* monoclinic BaSr$_2$NiS$_4$ (No. 15): r2SCAN50 (remark: not the ground state) volume 26.5 Å³/atom